First-principles data

Q: What does MACE-MPA-0 (machine-learned potential) give for CaPb2WO6 (space group C2/m) (remark: doubtful: the cell and its end members may not have kept one structure)?
A: The energy of mixing from Ca3WO6 and Pb3WO6 in the C2/m structure is -29.99 meV/atom.